Crystal & Space group & Case & Functional & DOS near E_F (about ±0.2 eV) [states/eV per atom] \\
\hline
Ta2WB6 & R-3m, #166 & uniaxial strain ∥ [11-20]: +1% & WC & 0.373 \\